Within r²SCAN+rVV10, an O atom (in C5H7O2; bonded to 2 C) of reacted acetylacetone (enol) (split into C5H7O2 (on C) and H (on C)) on bare (100) face of diamond, reconstructed 2×1 with symmetric dimers (areal coverage of 0.99 per square nanometer) (remark: other products may be lower) is found to have a shortest O-C bond distance of 1.44 Å, a longest O–C bond length of 1.47 Å and a height relative to the topmost heavy atom of the surface before adsorption of 2.5 Å.